Calculated properties

crystal  system  method  remark  result
(110) surface of germanium with every outermost atom terminated by a single hydrogen atom  etch step (*Ge)(*GeH)2GeI + HI(g) → (*GeH)2GeI2 + *GeH (HI breaking the Ge-Ge back bond), lateral cell size: 1.36 nm²  transition-state theory on HSE06-D3(BJ)//r²SCAN+rVV10  r2SCAN+rVV10 missed its lab check on barriers; other bonds change too  log10 of the elementary-step rate per free surface site in s⁻¹ from the gas at p = 1 Torr and T = 25 °C -24.9; log10 of the elementary-step rate per free surface site in s⁻¹ from the gas at p = 1 Torr and T = 250 °C -12.8; log10 of the elementary-step rate per free surface site in s⁻¹ from the gas at p = 1 Torr and T = 600 °C -6.2; log10 k (k in s⁻¹, reaction from the adsorbed state, 25 °C) -19.6; log10 k (k in s⁻¹, reaction from the adsorbed state, 250 °C) -5.9; log10 k (k in s⁻¹, reaction from the adsorbed state, 600 °C) 1.4
α-cristobalite SiO₂(101) with a single-silanol density of 4.9 nm⁻²  reaction O-Si(NCO)3* + H2O → O-Si(NCO)2(OH)* + HNCO (co-reactant's ligand exchange; following O-H* + Si(NCO)4 → O-Si(NCO)3* + HNCO; the grafted Si is bonded to one O of the surface), computational cell spanning 1.63 nm^2  transition-state theory on rev-vdW-DF2//r²SCAN+rVV10  r2SCAN+rVV10 missed its lab check on barriers  common logarithm of the reaction rate in s⁻¹ per open site under 1 Torr of reactant gas at 100 °C -2.4; common logarithm of the reaction rate in s⁻¹ per open site under 1 Torr of reactant gas at 200 °C -1.9; common logarithm of the reaction rate in s⁻¹ per open site under 1 Torr of reactant gas at 300 °C -1.5; common logarithm of the reaction rate in s⁻¹ per open site under 1 Torr of reactant gas at 400 °C -1.2; base-10 logarithm of the forward reaction rate constant (s⁻¹) from the adsorbed complex at 100 °C -0.2; base-10 logarithm of the forward reaction rate constant (s⁻¹) from the adsorbed complex at 200 °C 2.1